Computed values

Ag₂AlTi (No. 225) by DFT (PBEsol) => calculated band gap 0.00 eV